{"compound": "AlN", "space_group": "Fm-3m", "method": "DFT-PBE", "energy relative to the wurtzite structure [meV/atom]": 172.1}
{"compound": "rock-salt GaN", "method": "SCAN", "energy relative to the wurtzite structure [meV/atom]": 467.8}
{"compound": "cubic InN", "method": "TPSS", "energy relative to the wurtzite structure [meV/atom]": 12.14}